Computed values

[DFT (r2SCAN)] reduced-density amorphous InGaZnO₄ (ρ = 4.75 g cm⁻³), Ga atom (bonded to 4 O; 2.70 Å from the defect) at interstitial H (charge -1; as a hydroxyl; nearest metals Ga at 2.3 Å, Zn at 2.5 Å, Ga at 2.7 Å, Ga at 2.8 Å and Zn at 3.0 Å) (remark: not checked against measurements; a learned potential made the glass; it may ionize in a larger cell; metals trap two of the electrons, and in HSE06 such forms are almost never as stable as charge +1; includes a lasting rearrangement of the glass; without the cell's charged background, about 0.2 eV higher per unit of positive charge; with the core hole its sign may differ): initial-state Ga 1s core-level binding energy shift relative to the Ga average in the defect-free film = 0.20 eV, Ga 1s binding energy shift in the initial-state approximation, relative to the same atom without the defect = -0.17 eV